Calculated properties

Formula; Space group; System; Theory; Result
BiSbOS2; Cmme, no. 67; As substitutional on S (As_{S}) (4-fold site), sublattice concentration 1/12; DD-RSH-CAM; largest local magnetic moment (spin contribution) 0.099 Bohr magnetons
ZrWTi3C5; R3m; neutral C vacancy (site 1 of 5), 40-atom cell; DFT (PBEsol); DOS within ~0.4 eV of E_F 0.282 states/eV per atom